* NbWS2Se2 [P-6m2], neutral W-on-Nb antisite, 24-atom cell: PBE+D3(BJ) (remark: doubtful) density of states within about 0.4 eV of the Fermi level 0.319 states/eV per atom
* RbAu4In6 [P-6m2], Cu_Au (9-fold site), Cu doping level: 25%: LDA density of states within about 0.4 eV of the Fermi level 0.344 states/eV per atom